Simulation summary

* MgZn3Se4 (P-43m), Pt on Mg's site, an ordered alloy: HSE06 minimum Pt–Se interatomic distance in charge state +1 2.47 Å, off-centre displacement of the Pt atom at charge +1 0.00 Å, minimum Pt–Se interatomic distance in charge state 0 2.47 Å, off-centre displacement of the Pt atom at charge 0 0.28 Å, minimum Pt–Se interatomic distance in charge state -1 2.48 Å, off-centre displacement of the Pt atom at charge -1 0.03 Å